Simulation summary

crystal, method, W_sep [J/m²], closest atomic contact across the interface [Å], contact potential across the interface [eV]
V3B2(100) (P4/mbm) on top of TiIr3(111) (Pm-3m), r²SCAN+rVV10, 5.35, 2.00, -0.500